Simulation summary

BaCuInSn2 (#44) was studied in r2SCAN, where its V_zz at the Ba nucleus equals 3.42 ×10²¹ V/m², its asymmetry parameter of the electric field gradient at Ba equals 0.33, its size of the Ba NMR quadrupolar coupling C_Q equals 19.5 MHz, its maximum barium nuclear quadrupole resonance (NQR) frequency equals 9.92 MHz, its V_zz at the Cu nucleus equals 0.51 ×10²¹ V/m² and its asymmetry parameter of the electric field gradient at Cu equals 0.98.
Within r2SCAN, La2Pd3GaAl4 (#115) is found to have a V_zz at the La nucleus of 6.62 ×10²¹ V/m², an asymmetry parameter of the electric field gradient at La of 0.44, a size of the La NMR quadrupolar coupling C_Q of 33.0 MHz, a maximum lanthanum nuclear quadrupole resonance (NQR) frequency of 6.92 MHz, a V_zz at the Ga nucleus of -7.53 ×10²¹ V/m² and an asymmetry parameter of the electric field gradient at Ga of 0.00.
Within r2SCAN+rVV10, AgCdAsTe3 (Cc) is found to have a V_zz at the Ag nucleus of 8.58 ×10²¹ V/m², an asymmetry parameter of the electric field gradient at Ag of 0.51, a V_zz at the Cd nucleus of -8.51 ×10²¹ V/m², an asymmetry parameter of the electric field gradient at Cd of 0.86, a V_zz at the As nucleus of -8.86 ×10²¹ V/m² and an asymmetry parameter of the electric field gradient at As of 0.34.
Within r2SCAN, KLiCdO2 (#12) is found to have a V_zz at the K nucleus of -2.78 ×10²¹ V/m², an asymmetry parameter of the electric field gradient at K of 0.03, a size of the K NMR quadrupolar coupling C_Q of 4.05 MHz, a maximum potassium nuclear quadrupole resonance (NQR) frequency of 2.02 MHz, a V_zz at the Li nucleus of -0.08 ×10²¹ V/m² and an asymmetry parameter of the electric field gradient at Li of 0.53.
Within r2SCAN+rVV10, BaNiSi (P4/nmm) is found to have a V_zz at the Ba nucleus of -10.2 ×10²¹ V/m², an asymmetry parameter of the electric field gradient at Ba of 0.00, a size of the Ba NMR quadrupolar coupling C_Q of 58.1 MHz, a maximum barium nuclear quadrupole resonance (NQR) frequency of 29.1 MHz, a V_zz at the Ni nucleus of -0.51 ×10²¹ V/m² and an asymmetry parameter of the electric field gradient at Ni of 0.00.
Within r2SCAN, LiBS3 (#62) is found to have a V_zz at the Li nucleus of 0.17 ×10²¹ V/m², an asymmetry parameter of the electric field gradient at Li of 0.11, a size of the Li NMR quadrupolar coupling C_Q of 0.164 MHz, a maximum lithium nuclear quadrupole resonance (NQR) frequency of 0.082 MHz, a V_zz at the B nucleus of -0.193 ×10²¹ V/m² and an asymmetry parameter of the electric field gradient at B of 0.13.
Within r2SCAN, MgZnGe (Pnma) is found to have a V_zz at the Mg nucleus of -0.41 ×10²¹ V/m², an asymmetry parameter of the electric field gradient at Mg of 0.41, a size of the Mg NMR quadrupolar coupling C_Q of 1.96 MHz, a maximum magnesium nuclear quadrupole resonance (NQR) frequency of 0.572 MHz, a V_zz at the Zn nucleus of -1.33 ×10²¹ V/m² and an asymmetry parameter of the electric field gradient at Zn of 0.37.
RaMgS2 (#59) was studied in r2SCAN+rVV10, where its V_zz at the Ra nucleus equals -5.02 ×10²¹ V/m², its asymmetry parameter of the electric field gradient at Ra equals 0.46, its V_zz at the Mg nucleus equals 0.50 ×10²¹ V/m², its asymmetry parameter of the electric field gradient at Mg equals 0.39, its size of the Mg NMR quadrupolar coupling C_Q equals 2.42 MHz and its maximum magnesium nuclear quadrupole resonance (NQR) frequency equals 0.706 MHz.
Sr2Cu6Al3 (R-3c) was studied in r2SCAN, where its V_zz at the Sr nucleus equals 3.53 ×10²¹ V/m², its asymmetry parameter of the electric field gradient at Sr equals 0.00, its size of the Sr NMR quadrupolar coupling C_Q equals 26.0 MHz, its maximum strontium nuclear quadrupole resonance (NQR) frequency equals 4.34 MHz, its V_zz at the Cu nucleus equals 4.13 ×10²¹ V/m² and its asymmetry parameter of the electric field gradient at Cu equals 0.60.
Within r2SCAN, Sc5NS4 (#139) is found to have a V_zz at the N nucleus of -3.99 ×10²¹ V/m², an asymmetry parameter of the electric field gradient at N of 0.00, a size of the N NMR quadrupolar coupling C_Q of 1.97 MHz and a maximum nitrogen nuclear quadrupole resonance (NQR) frequency of 1.48 MHz.
CaNi2Al4 (Pnma) was studied in r2SCAN, where its V_zz at the Ca nucleus equals 1.90 ×10²¹ V/m², its asymmetry parameter of the electric field gradient at Ca equals 0.62, its size of the Ca NMR quadrupolar coupling C_Q equals 1.87 MHz and its maximum calcium nuclear quadrupole resonance (NQR) frequency equals 0.385 MHz.
Within r2SCAN, Hf2ZrAlN (#63) is found to have a V_zz at the N nucleus of -0.65 ×10²¹ V/m², an asymmetry parameter of the electric field gradient at N of 0.57, a size of the N NMR quadrupolar coupling C_Q of 0.320 MHz and a maximum nitrogen nuclear quadrupole resonance (NQR) frequency of 0.286 MHz.
Within r2SCAN, TiV2Mo3B4 (#38) is found to have a V_zz at the Ti nucleus of -1.21 ×10²¹ V/m², an asymmetry parameter of the electric field gradient at Ti of 0.31, a size of the Ti NMR quadrupolar coupling C_Q of 7.25 MHz, a maximum titanium nuclear quadrupole resonance (NQR) frequency of 1.54 MHz, a V_zz at the V nucleus of 0.10 ×10²¹ V/m² and an asymmetry parameter of the electric field gradient at V of 0.92.
X1-Nd2SiO5 was studied in r2SCAN, where its V_zz at the Si nucleus equals -2.32 ×10²¹ V/m² and its asymmetry parameter of the electric field gradient at Si equals 0.98.
Within r2SCAN, Li3TlIn2O6 (#12) is found to have a V_zz at the Tl nucleus of 8.68 ×10²¹ V/m², an asymmetry parameter of the electric field gradient at Tl of 0.09, a V_zz at the In nucleus of 2.34 ×10²¹ V/m², an asymmetry parameter of the electric field gradient at In of 0.06, a size of the In NMR quadrupolar coupling C_Q of 43.7 MHz and a maximum indium nuclear quadrupole resonance (NQR) frequency of 7.28 MHz.
Within r2SCAN, LaAm5N6 (#12) is found to have a V_zz at the La nucleus of 1.99 ×10²¹ V/m², an asymmetry parameter of the electric field gradient at La of 0.84, a size of the La NMR quadrupolar coupling C_Q of 9.92 MHz and a maximum lanthanum nuclear quadrupole resonance (NQR) frequency of 1.97 MHz.
Within r2SCAN, ScZr2Ir4Zn (#166) is found to have a V_zz at the Sc nucleus of -0.30 ×10²¹ V/m², an asymmetry parameter of the electric field gradient at Sc of 0.00, a size of the Sc NMR quadrupolar coupling C_Q of 1.58 MHz, a maximum scandium nuclear quadrupole resonance (NQR) frequency of 0.339 MHz, a V_zz at the Zr nucleus of 0.71 ×10²¹ V/m² and an asymmetry parameter of the electric field gradient at Zr of 0.00.
Within r2SCAN+rVV10, BaSrCdSbP (#36) is found to have a V_zz at the Ba nucleus of 7.62 ×10²¹ V/m², an asymmetry parameter of the electric field gradient at Ba of 0.64, a size of the Ba NMR quadrupolar coupling C_Q of 43.5 MHz, a maximum barium nuclear quadrupole resonance (NQR) frequency of 23.2 MHz, a V_zz at the Sr nucleus of -2.09 ×10²¹ V/m² and an asymmetry parameter of the electric field gradient at Sr of 0.42.
Within r2SCAN+rVV10, Ca3GeTe4 (Pmn21) is found to have a V_zz at the Ge nucleus of 6.99 ×10²¹ V/m², an asymmetry parameter of the electric field gradient at Ge of 0.14, a size of the Ge NMR quadrupolar coupling C_Q of 33.1 MHz and a maximum germanium nuclear quadrupole resonance (NQR) frequency of 5.51 MHz.
Within r2SCAN, La3Co4Ge4 (#217) is found to have a V_zz at the La nucleus of -28.1 ×10²¹ V/m², an asymmetry parameter of the electric field gradient at La of 0.00, a size of the La NMR quadrupolar coupling C_Q of 140 MHz, a maximum lanthanum nuclear quadrupole resonance (NQR) frequency of 30.0 MHz, a V_zz at the Co nucleus of 1.55 ×10²¹ V/m² and an asymmetry parameter of the electric field gradient at Co of 0.00.
Within r2SCAN, NaFeSe2 (C2/c) is found to have a V_zz at the Na nucleus of -0.64 ×10²¹ V/m², an asymmetry parameter of the electric field gradient at Na of 0.60, a size of the Na NMR quadrupolar coupling C_Q of 1.61 MHz, a maximum sodium nuclear quadrupole resonance (NQR) frequency of 0.854 MHz, a V_zz at the Fe nucleus of 1.64 ×10²¹ V/m² and an asymmetry parameter of the electric field gradient at Fe of 0.79.
Sr2NiPtO6 (P21/c) was studied in r2SCAN+U, where its V_zz at the Sr nucleus equals -3.70 ×10²¹ V/m², its asymmetry parameter of the electric field gradient at Sr equals 0.99, its size of the Sr NMR quadrupolar coupling C_Q equals 27.3 MHz, its maximum strontium nuclear quadrupole resonance (NQR) frequency equals 4.17 MHz, its V_zz at the Ni nucleus equals 0.10 ×10²¹ V/m² and its asymmetry parameter of the electric field gradient at Ni equals 0.78.
Ti2V3Mo4 (#164) was studied in r2SCAN, where its V_zz at the Ti nucleus equals 0.47 ×10²¹ V/m², its asymmetry parameter of the electric field gradient at Ti equals 0.00, its size of the Ti NMR quadrupolar coupling C_Q equals 2.83 MHz and its maximum titanium nuclear quadrupole resonance (NQR) frequency equals 0.607 MHz.
Zr2CSb (R-3m) was studied in r2SCAN, where its V_zz at the Sb nucleus equals -21.5 ×10²¹ V/m², its asymmetry parameter of the electric field gradient at Sb equals 0.00, its size of the Sb NMR quadrupolar coupling C_Q equals 282 MHz and its maximum antimony nuclear quadrupole resonance (NQR) frequency equals 84.7 MHz.
Rh2CrSi (#139) was studied in r2SCAN, where its V_zz at the Rh nucleus equals 2.32 ×10²¹ V/m², its asymmetry parameter of the electric field gradient at Rh equals 0.00, its V_zz at the Cr nucleus equals -0.25 ×10²¹ V/m², its asymmetry parameter of the electric field gradient at Cr equals 0.00, its size of the Cr NMR quadrupolar coupling C_Q equals 0.896 MHz and its maximum chromium nuclear quadrupole resonance (NQR) frequency equals 0.448 MHz.
Within r2SCAN, La2IrPt3Sn4 (#115) is found to have a V_zz at the La nucleus of 3.53 ×10²¹ V/m², an asymmetry parameter of the electric field gradient at La of 0.45, a size of the La NMR quadrupolar coupling C_Q of 17.6 MHz and a maximum lanthanum nuclear quadrupole resonance (NQR) frequency of 3.68 MHz.
C6H12CuN6O10 (#2) was studied in r2SCAN+U+rVV10, where its V_zz at the Cu nucleus equals -19.4 ×10²¹ V/m², its asymmetry parameter of the electric field gradient at Cu equals 0.20, its size of the Cu NMR quadrupolar coupling C_Q equals 103 MHz and its maximum copper nuclear quadrupole resonance (NQR) frequency equals 51.9 MHz.
HfZr2Pd4P4 (#6) was studied in r2SCAN, where its V_zz at the Hf nucleus equals 11.6 ×10²¹ V/m², its asymmetry parameter of the electric field gradient at Hf equals 0.72, its size of the Hf NMR quadrupolar coupling C_Q equals 948 MHz and its maximum hafnium nuclear quadrupole resonance (NQR) frequency equals 192 MHz.
NaTlCdF6 (#102) was studied in r2SCAN, where its V_zz at the Na nucleus equals 0.62 ×10²¹ V/m², its asymmetry parameter of the electric field gradient at Na equals 0.38, its size of the Na NMR quadrupolar coupling C_Q equals 1.56 MHz, its maximum sodium nuclear quadrupole resonance (NQR) frequency equals 0.800 MHz, its V_zz at the Tl nucleus equals 10.8 ×10²¹ V/m² and its asymmetry parameter of the electric field gradient at Tl equals 0.62.
Ca2SiTe4 (#62) was studied in r2SCAN+rVV10, where its V_zz at the Si nucleus equals 0.25 ×10²¹ V/m² and its asymmetry parameter of the electric field gradient at Si equals 0.67.
Within r2SCAN+U, K2Mn2CrO6 (C2) is found to have a V_zz at the Cr nucleus of 2.32 ×10²¹ V/m², an asymmetry parameter of the electric field gradient at Cr of 0.58, a size of the Cr NMR quadrupolar coupling C_Q of 8.40 MHz and a maximum chromium nuclear quadrupole resonance (NQR) frequency of 4.43 MHz.
Within r2SCAN+rVV10, NaGeVSe3 (P21/m) is found to have a V_zz at the Na nucleus of -0.62 ×10²¹ V/m², an asymmetry parameter of the electric field gradient at Na of 0.74, a size of the Na NMR quadrupolar coupling C_Q of 1.57 MHz, a maximum sodium nuclear quadrupole resonance (NQR) frequency of 0.852 MHz, a V_zz at the Ge nucleus of -8.57 ×10²¹ V/m² and an asymmetry parameter of the electric field gradient at Ge of 0.05.